* CaLa2VO6 (R-3): PET-OMat-S (machine-learned potential) (remark: without LO-TO splitting) highest zone-center phonon 626 cm-1